{"compound": "ordered LaNiSn0.5Si0.5P", "space_group": "P4mm", "method": "PBEsol+DMFT", "largest long-lived d-shell local moment in the paramagnetic state [Bohr magnetons]": 0.085, "largest unscreened (instantaneous) d-shell local moment [Bohr magnetons]": 0.981, "quasiparticle mass renormalisation": 1.181}
{"compound": "MnCo5Al6", "space_group": "Cmmm", "method": "PBEsol+DMFT", "largest long-lived d-shell local moment in the paramagnetic state [Bohr magnetons]": 1.409, "largest unscreened (instantaneous) d-shell local moment [Bohr magnetons]": 2.201, "quasiparticle mass renormalisation": 2.104}
{"compound": "BaRhSi", "space_group": "P213", "system": "-3% biaxial strain in the (110) plane", "method": "PBEsol+DMFT", "largest long-lived d-shell local moment in the paramagnetic state [Bohr magnetons]": 0.054, "largest unscreened (instantaneous) d-shell local moment [Bohr magnetons]": 1.062, "quasiparticle mass renormalisation": 1.033}
{"compound": "CrPd2", "space_group": "P2_1/m", "system": "+2.4% isotropic strain within the (001) plane", "method": "PBEsol+DMFT", "largest long-lived d-shell local moment in the paramagnetic state [Bohr magnetons]": 4.101, "largest unscreened (instantaneous) d-shell local moment [Bohr magnetons]": 4.228}
{"compound": "KCrS2O8", "space_group": "P-3", "method": "PBEsol+DMFT", "largest long-lived d-shell local moment in the paramagnetic state [Bohr magnetons]": 2.937, "largest unscreened (instantaneous) d-shell local moment [Bohr magnetons]": 3.070}
{"compound": "Ni3AgSn2Sb", "space_group": "Cm", "system": "+1.5% isotropic strain within the (100) plane", "method": "PBEsol+DMFT", "largest long-lived d-shell local moment in the paramagnetic state [Bohr magnetons]": 0.055, "largest unscreened (instantaneous) d-shell local moment [Bohr magnetons]": 0.960, "quasiparticle mass renormalisation": 1.224}
{"compound": "1T-NbSe2", "method": "PBEsol+DMFT", "largest long-lived d-shell local moment in the paramagnetic state [Bohr magnetons]": 0.156, "largest unscreened (instantaneous) d-shell local moment [Bohr magnetons]": 1.708, "quasiparticle mass renormalisation": 1.121}
{"compound": "MnNi5", "space_group": "P-62m", "system": "-0.75% isotropic strain within the (0001) plane", "method": "PBEsol+DMFT", "largest long-lived d-shell local moment in the paramagnetic state [Bohr magnetons]": 3.345, "largest unscreened (instantaneous) d-shell local moment [Bohr magnetons]": 3.550}
{"compound": "Nb2CSe2", "space_group": "R-3m", "method": "PBEsol+DMFT", "largest long-lived d-shell local moment in the paramagnetic state [Bohr magnetons]": 0.065, "largest unscreened (instantaneous) d-shell local moment [Bohr magnetons]": 1.669, "quasiparticle mass renormalisation": 1.057}
{"compound": "V5Pt7", "space_group": "C2/m", "method": "PBEsol+DMFT", "largest long-lived d-shell local moment in the paramagnetic state [Bohr magnetons]": 0.432, "largest unscreened (instantaneous) d-shell local moment [Bohr magnetons]": 1.931, "quasiparticle mass renormalisation": 1.319}
{"compound": "Co2Pt2Ni", "space_group": "Imm2", "system": "-1.5% isotropic strain within the (001) plane", "method": "PBEsol+DMFT", "largest long-lived d-shell local moment in the paramagnetic state [Bohr magnetons]": 1.158, "largest unscreened (instantaneous) d-shell local moment [Bohr magnetons]": 1.740, "quasiparticle mass renormalisation": 2.496}
{"compound": "VSn4", "space_group": "I-42m", "method": "PBEsol+DMFT", "largest long-lived d-shell local moment in the paramagnetic state [Bohr magnetons]": 0.880, "largest unscreened (instantaneous) d-shell local moment [Bohr magnetons]": 2.122, "quasiparticle mass renormalisation": 1.596}
{"compound": "Fe4Pt4Ni", "space_group": "I4/mmm", "system": "16 GPa", "method": "PBEsol+DMFT", "largest long-lived d-shell local moment in the paramagnetic state [Bohr magnetons]": 2.070, "largest unscreened (instantaneous) d-shell local moment [Bohr magnetons]": 2.531}
{"compound": "TaCo6Ti5", "space_group": "Cmmm", "system": "5 GPa", "method": "PBEsol+DMFT", "largest long-lived d-shell local moment in the paramagnetic state [Bohr magnetons]": 0.432, "largest unscreened (instantaneous) d-shell local moment [Bohr magnetons]": 1.622, "quasiparticle mass renormalisation": 1.576}
{"compound": "NbW3S3Se5", "space_group": "P3m1", "method": "PBEsol+DMFT", "largest long-lived d-shell local moment in the paramagnetic state [Bohr magnetons]": 0.229, "largest unscreened (instantaneous) d-shell local moment [Bohr magnetons]": 1.707, "quasiparticle mass renormalisation": 1.121}
{"compound": "MgYRh2Ge2", "space_group": "P-3m1", "method": "PBEsol+DMFT", "largest long-lived d-shell local moment in the paramagnetic state [Bohr magnetons]": 0.000, "largest unscreened (instantaneous) d-shell local moment [Bohr magnetons]": 1.127, "quasiparticle mass renormalisation": 1.053}
{"compound": "MnCl2", "space_group": "Cmc2_1", "method": "PBEsol+DMFT", "largest long-lived d-shell local moment in the paramagnetic state [Bohr magnetons]": 4.875, "largest unscreened (instantaneous) d-shell local moment [Bohr magnetons]": 4.888}
{"compound": "YMnTiSn2", "space_group": "I-4m2", "method": "PBEsol+DMFT", "largest long-lived d-shell local moment in the paramagnetic state [Bohr magnetons]": 2.550, "largest unscreened (instantaneous) d-shell local moment [Bohr magnetons]": 3.038}
{"compound": "AgNi7", "space_group": "R-3m", "method": "PBEsol+DMFT", "largest long-lived d-shell local moment in the paramagnetic state [Bohr magnetons]": 0.363, "largest unscreened (instantaneous) d-shell local moment [Bohr magnetons]": 1.045, "quasiparticle mass renormalisation": 2.475}
{"compound": "Na2PdBr6", "space_group": "R-3", "method": "PBEsol+DMFT", "largest long-lived d-shell local moment in the paramagnetic state [Bohr magnetons]": 0.000, "largest unscreened (instantaneous) d-shell local moment [Bohr magnetons]": 1.003}
{"compound": "L12 Fe3Ga", "space_group": "Pm-3m", "system": "+2% uniaxial strain along [110]", "method": "PBEsol+DMFT", "largest long-lived d-shell local moment in the paramagnetic state [Bohr magnetons]": 1.954, "largest unscreened (instantaneous) d-shell local moment [Bohr magnetons]": 2.408}
{"compound": "RuAg2Cu3", "space_group": "P3m1", "system": "+2.4% (0001) biaxial strain, out-of-plane dimension fixed", "method": "PBEsol+DMFT", "largest long-lived d-shell local moment in the paramagnetic state [Bohr magnetons]": 0.508, "largest unscreened (instantaneous) d-shell local moment [Bohr magnetons]": 1.610, "quasiparticle mass renormalisation": 1.384}
{"compound": "ZrVFe3Co", "space_group": "R3m", "system": "in the ZrNbFe3Co lattice", "method": "PBEsol+DMFT", "largest long-lived d-shell local moment in the paramagnetic state [Bohr magnetons]": 0.810, "largest unscreened (instantaneous) d-shell local moment [Bohr magnetons]": 2.108, "quasiparticle mass renormalisation": 1.975}
{"compound": "Ti3TaCo4", "space_group": "R-3m", "method": "PBEsol+DMFT", "largest long-lived d-shell local moment in the paramagnetic state [Bohr magnetons]": 0.328, "largest unscreened (instantaneous) d-shell local moment [Bohr magnetons]": 1.613, "quasiparticle mass renormalisation": 1.415}
{"compound": "MnPd2PtNi4", "space_group": "P4/mmm", "method": "PBEsol+DMFT", "largest long-lived d-shell local moment in the paramagnetic state [Bohr magnetons]": 3.840, "largest unscreened (instantaneous) d-shell local moment [Bohr magnetons]": 3.950}
{"compound": "ZrNi2Ge", "space_group": "P63/mmc", "system": "+2.4% biaxial strain in the (0001) plane", "method": "PBEsol+DMFT", "largest long-lived d-shell local moment in the paramagnetic state [Bohr magnetons]": 0.065, "largest unscreened (instantaneous) d-shell local moment [Bohr magnetons]": 1.018, "quasiparticle mass renormalisation": 1.220}
{"compound": "ordered Co2FeSi0.75Ge0.25", "space_group": "Pm-3m", "method": "PBEsol+DMFT", "largest long-lived d-shell local moment in the paramagnetic state [Bohr magnetons]": 2.537, "largest unscreened (instantaneous) d-shell local moment [Bohr magnetons]": 2.736}
{"compound": "HfRh4In2Si", "space_group": "P4/mmm", "method": "PBEsol+DMFT", "largest long-lived d-shell local moment in the paramagnetic state [Bohr magnetons]": 0.046, "largest unscreened (instantaneous) d-shell local moment [Bohr magnetons]": 1.179, "quasiparticle mass renormalisation": 1.073}
{"compound": "delafossite PdCoO2", "space_group": "R-3m", "system": "+4.5% shear strain between [1-100] and [0001]", "method": "PBEsol+DMFT", "largest long-lived d-shell local moment in the paramagnetic state [Bohr magnetons]": 0.061, "largest unscreened (instantaneous) d-shell local moment [Bohr magnetons]": 1.034, "quasiparticle mass renormalisation": 1.228}
{"compound": "MnCo2Bi3S6", "space_group": "C2/m", "method": "PBEsol+DMFT", "largest long-lived d-shell local moment in the paramagnetic state [Bohr magnetons]": 2.508, "largest unscreened (instantaneous) d-shell local moment [Bohr magnetons]": 2.843}
{"compound": "Ni5LiP", "space_group": "P4/mmm", "method": "PBEsol+DMFT", "largest long-lived d-shell local moment in the paramagnetic state [Bohr magnetons]": 0.324, "largest unscreened (instantaneous) d-shell local moment [Bohr magnetons]": 0.994, "quasiparticle mass renormalisation": 1.690}
{"compound": "ordered NiPdGe0.5Si0.5", "space_group": "P4/mmm", "method": "PBEsol+DMFT", "largest long-lived d-shell local moment in the paramagnetic state [Bohr magnetons]": 0.048, "largest unscreened (instantaneous) d-shell local moment [Bohr magnetons]": 0.989, "quasiparticle mass renormalisation": 1.166}